Simulation summary

niobium copper silicide (Nb2CuSi2) (space group No. 127), (201) surface plane by the study of adsorption in HSE06+D4 (starting from r2SCAN's structures) → adsorption energy of oxygen from HSE06 with the D4 dispersion correction -1.151 eV